First-principles data

We ran r²SCAN on the (011) surface of TaPd2 (space group Immm) (ending in Pd over Ta) and found that its vertical relaxation of surface palladium (negative towards the centre of the slab) is -0.03 Å.

We ran r²SCAN on the (001) surface of BaTi4O9 (space group Pmmn) (ending in 2 O over O) and found that its vertical relaxation of surface oxygen (negative towards the centre of the slab) is -0.05 Å.